{"formula": "MgSc6Sn", "sg": "P-6m2", "xc": "r²SCAN", "bulk modulus B [GPa]": 60}
{"formula": "tetragonal FeTa₂B₂", "sg": "P4/mbm", "case": "Ta_Fe× center, pure-element reservoirs, 30-atom supercell", "xc": "HSE", "remark": "doubtful: it includes the strain energy of another functional's geometry", "energy of formation [eV]": 0.60}
{"formula": "Zr4PtZn", "sg": "C2/m", "xc": "PET-OMAD-S (machine-learned potential)", "remark": "without LO-TO splitting", "top zone-centre optical mode [cm^-1]": 221}
{"formula": "hexagonal InPd₂Sb", "sg": "P6̄m2", "case": "Ga_In center, 1 out of 8", "xc": "HSE", "density of electronic states g(E) within roughly 0.4 eV on either side of the Fermi level [states/eV per atom]": 0.408}
{"formula": "AlNiRhY₂", "case": "(100) surface slab, about 8 Å thick, orientation given in the ordered crystal's axes, with indium in place of the outermost aluminum", "xc": "HSE", "work function [eV]": 3.72}
{"formula": "NiGa4Al", "sg": "I4/mcm", "case": "In substituting for Ga, 1 in 16", "xc": "DFT-LDA", "remark": "doubtful: it includes the strain energy of another functional's geometry", "substitution energy E_sub [eV]": 0.42}
{"formula": "monoclinic BiNi₂SbAs₂", "sg": "P2₁", "xc": "r²SCAN", "cell volume per atom [Å3/atom]": 18.7}
{"formula": "trigonal Ni₃Pd₂Co₃", "sg": "P3m1", "xc": "GGA-PBEsol", "density of electronic states g(E) within roughly 0.4 eV on either side of the Fermi level [states/eV per atom]": 1.193, "spin polarization near EF [%]": -68.05, "largest on-site spin moment [Bohr magnetons]": 1.830}
{"formula": "rhombohedral MoZrN₂", "sg": "R3̄", "case": "Hf_Zr center (site 2 of 2), 1 out of 12", "xc": "SevenNet-l3i5 (machine-learned potential)", "substitution energy E_sub [eV]": -0.36}
{"formula": "tetragonal Cr₂LaP₂", "sg": "I4/mmm", "xc": "HSE", "magnetic moment [μB/atom]": 1.03}
{"formula": "cubic GaAu₂Mn", "sg": "Fm3̄m", "case": "Ge_Ga center, 1 out of 8", "xc": "BEEF-vdW", "density of electronic states g(E) within roughly 0.4 eV on either side of the Fermi level [states/eV per atom]": 0.417, "spin polarization near EF [%]": -25.61, "largest on-site spin moment [Bohr magnetons]": 4.023}
{"formula": "cubic GaCoRuV(110) slab", "sg": "F4̄3m", "case": "slab thickness = 6.2 Å", "xc": "DFT-LDA", "remark": "doubtful", "magnetic moment [μB/atom]": 0.00}